Computed values

| formula | symmetry | case | method | result |
|---|---|---|---|---|
| Sc3Mg3Rh2 | P-62m | (11-20) surface, ending in Mg over 2 Sc and, on the other side, ending in 2 Mg over 2 Rh | r²SCAN | mean surface energy γ 1.26 J/m²; directionally averaged mean tensile surface stress f 0.6 N/m |
| SnNi4U | F-43m | (110) surface, outermost layer 2 Ni, subsurface UNi2Sn and, on the other side, outermost layer UNi2Sn, subsurface 2 Ni | r²SCAN | mean surface energy γ 1.49 J/m²; directionally averaged mean tensile surface stress f 2.9 N/m |
| In2SrSe4 | Fddd | (011) surface, outermost layer 4 Se, subsurface In, In and 2 Sr and, on the other side, outermost layer 4 Se, subsurface In, In and Sr | r2SCAN+rVV10 | mean surface energy γ 0.44 J/m²; position of filled surface states above the valence band edge 0.15 eV; directionally averaged mean tensile surface stress f 0.6 N/m |
| CuGe2As3 | Imm2 | (011) surface, ending in As over Ge and, on the other side, ending in Cu over As | r²SCAN | mean surface energy γ 0.79 J/m²; directionally averaged mean tensile surface stress f 2.4 N/m |
| 6H-BaRuO3 | P63/mmc | (0001) surface, ending in Ru over 3 O and, on the other side, ending in 3 O over Ba | r²SCAN | mean surface energy γ 1.28 J/m²; directionally averaged mean tensile surface stress f -1.2 N/m |
| TaZrSb | I4/mmm | (101) surface, outermost layer Sb, subsurface Ta and, on the other side, outermost layer Zr, subsurface Ta | r²SCAN | mean surface energy γ 1.89 J/m²; directionally averaged mean tensile surface stress f 1.3 N/m |
| Bi4Sr8OF2 | I4/mmm | (101) surface, outermost layer SrO, subsurface Sr and, on the other side, outermost layer Sr, subsurface Bi, Sr and F | r2SCAN+rVV10 | mean surface energy γ 0.74 J/m²; unoccupied surface-state depth (E_c − E_ss) 0.30 eV; directionally averaged mean tensile surface stress f 0.1 N/m |
| Nb2RhPt | I4/mmm | (001) surface, ending in RhPt over 2 Nb and, on the other side, ending in 2 Nb over RhPt | r²SCAN | mean surface energy γ 2.76 J/m²; directionally averaged mean tensile surface stress f 2.4 N/m |